amorphous GaZnO_x (Ga/Zn = 1/1), Ga atom (neighbours O at 1.81, 1.82, 1.84 and 1.89 Å; nearest metal Zn at 3.03 Å), defect-free, quenched sample 8 | HSE06 ΔSCF on r2SCAN geometries (remark: not checked against measurements; a learned potential made the glass) | ΔEB(Ga 2p) with respect to the pristine-film Ga average 0.34 eV
amorphous In-Ga oxide (In:Ga = 1:2), O atom (bonded to 2 In and 2 Ga; 3.75 Å from the defect) at interstitial H (charge +1; as a hydroxyl; nearest metals Ga at 2.4 Å, Ga at 2.5 Å, In at 3.0 Å, Ga at 3.2 Å and Ga at 3.3 Å) | LAK on r2SCAN geometries (remark: such values missed their lab check; a learned potential made the glass; includes a lasting rearrangement of the glass) | ¹⁷O quadrupole coupling C_Q (eQV_zz/h) -2.00 MHz
HfN (Fm-3m), Ge diffusion via vacancies, on N's site, paired with a vacancy of N | optB86b-vdW on r2SCAN geometries (remark: the same calculation in r2SCAN missed its lab check) | Q at fixed vacancy concentration 3.41 eV
wurtzite GaN (P63mc), Fe on Ga's site next to Sn on Ga's site, charge 0, spin 2, about Cs symmetry, nucleus: Ga with 4 N at 1.92 to 1.96 Å, 3.26 Å from the atom with the most spin, mean of 2 alike | DD-PBE0 on HSE06 geometries | ⁶⁹Ga quadrupole coupling constant 6.26 MHz | site spin magnetisation (Voronoi-cell integration) 0.004 electrons
antiparallel bilayer of GaSe-type AlSe on HfSe2 in AbC CbbC stacking, sites lettered from the bottom, anions in capitals, strained to a common lattice | LDA (remark: not checked against measurements) | energy relative to AbC AccA stacking 65.69 meV per unit cell | interlayer separation measured between the facing planes of atoms 3.646 Å | ΔV (top vacuum − bottom vacuum) 191.0 mV
B(CH2CH3)(CH3)2 + Zn(C2H5)2 → B(CH2CH3)2(CH3) + Zn(C2H5)(CH3) (gas-phase ligand exchange) | transition-state theory with Eckart tunneling on ωB97M-V//ωB97X-D3(BJ) (remark: not checked against measurements) | log₁₀ of the rate coefficient in cm³ molecule⁻¹ s⁻¹ at 100 °C in the high-pressure limit -19.3 | log₁₀ of the rate coefficient in cm³ molecule⁻¹ s⁻¹ at 200 °C in the high-pressure limit -18.7 | log₁₀ of the rate coefficient in cm³ molecule⁻¹ s⁻¹ at 300 °C in the high-pressure limit -18.3 | log₁₀ of the rate coefficient in cm³ molecule⁻¹ s⁻¹ at 400 °C in the high-pressure limit -18.0
Cl_O in a-Ga2O3, at an O site originally bonded to Ga at 1.79 Å, Ga at 1.86 Å, Ga at 1.98 Å | DD-PBE0 (remark: a learned potential made the glass; not checked against measurements; one site in one model) | O-vacancy filling reaction energy vs. ½Cl2 (q_empty = 0, q_filled = +1, EF at CBM, favorable below zero) 0.27 eV
diamond (C), substitutional Pt dopant, charge -1, spin 3/2, about Td symmetry, nucleus: Pt with 4 C at 1.88 Å, part of the defect and with the most spin | HSE06 (remark: transition-metal guests' couplings missed their lab check; much of the isotropic part may be the PAW potential's error; the orbital term is left out, and may be large) | ¹⁹⁵Pt isotropic hyperfine constant -631 MHz
freestanding (112)-oriented tetragonal Hf0.5Zr0.5O2 (P42/nmc) thin film with a thickness of 8 cation layers, indexed on a 3.6 × 3.6 × 5.2 Å cell, Hf and Zr in alternate planes, with 1 × (O replaced by NH) on each face per 37 Å² cell | PBEsol on r2SCAN+rVV10 geometries (remark: not checked against measurements; it may have no barrier to the lower form; rough, as the bare film leaves this phase; only metastable) | reaction energy relative to the bare film per O replaced by NH, with NH3 consumed and H2O released (negative if favorable) 1.148 eV
gaseous RhC22H38N4 in the saturated vapor over solid Rh2(C11H19N2)4 (C11H19N2 has SMILES CC(C)(C)c1cc(C(C)(C)C)[n-]n1), molecular crystal, space group C2/c, 2 formula units per primitive cell | r2SCAN-D4//rev-vdW-DF2 (remark: the same calculation in rev-vdW-DF2 missed its lab check on differences between like compounds; melting and decomposition are ignored; this method overstates metal-organics' vapor pressures, on average over tenfold) | amount fraction at the temperature at which the equilibrium vapour pressure is 1 Torr 5.3e-13
Ge-I, substitutional P dopant paired with a substitutional Sn dopant, at the measured lattice, charge +1, atom: Ge with 1 P at 2.41 Å and 3 Ge at 2.45 to 2.47 Å, 2.4 Å from the defect | HSE06 ΔSCF on r2SCAN geometries (remark: such values missed their lab check; one k-point can split like atoms by about 0.3 eV) | Ge 2p core-level shift (CLS) referenced to the ideal bulk crystal 0.62 eV
reaction C6H6* → cyclo[CCHCHCHCHCH]* + H* on Si-terminated Mo3Si(110) precovered with 17.7 Si per nm², 1.35 nm² cell | harmonic transition-state theory on rev-vdW-DF2 (remark: this method missed its lab check on clean surfaces' barriers; the surface itself rearranges; the layer rearranges into a lower form than its reference; the search may have missed a lower arrangement of the layer) | common logarithm of the rate constant of the back reaction in s⁻¹ per site, at 300 °C and unit coverages 2.9
monoclinic HfO2 (P2_1/c), P atom occupying an O lattice site, on the 4e site with 3 Hf + 1 O neighbours at a mean 2.19 Å | r²SCAN | P–Hf nearest-neighbour bond length for charge -3 2.37 Å | off-center displacement of P (charge state -3) 1.26 Å
amorphous GaZnO_x (Ga/Zn = 1/2), hydroxyl's O at interstitial H (charge -1; with two electrons trapped on metals) | r²SCAN (remark: such values missed their lab check; a learned potential made the glass; some sites may ionize in a larger cell; some sites aren't minima in HSE06; most sites include a lasting rearrangement of the glass; most sites are probably less stable than at charge +1) | site-averaged magnitude of C_Q for ¹⁷O (32 sites) 5.71 MHz | smallest absolute ¹⁷O quadrupole coupling constant C_Q among 32 sites 2.73 MHz | upper end of the range of ¹⁷O C_Q magnitudes across 32 sites 7.18 MHz | SD (1σ) of abs(C_Q) for ¹⁷O over 32 sites 1.24 MHz | mean magnitude of the nuclear quadrupole coupling constant C_Q of ¹⁷O over the 3 sites bonded to 2 Ga 6.44 MHz | average magnitude of C_Q = e²qQ/h for ¹⁷O over the 5 sites with a bonding environment of 1 Ga and 1 Zn 6.27 MHz
pristine rutile GeO2(110) after substitution of 2 F for each of 2.8 O/nm², reaction O(surface) + F2(g) → 2 F(surface) + 1/2 O2(g), 1.07 nm² cell | rev-vdW-DF2//r2SCAN+rVV10 (remark: not checked against measurements; sensitive to the slab's thickness) | avg. reaction energy, zero to current coverage -4.26 eV
2H-AlN, Sb atom occupying a N lattice site, net spin 2 μB at charge +2 and 1 μB at charge +1 | DD-r2SCAN (remark: the spin is unsure; such values missed their lab check) | luminescence band width at 0 K for capture of an electron by the defect with charge +2 0.52 eV | emission FWHM at 0 K for hole capture in charge state +1 0.49 eV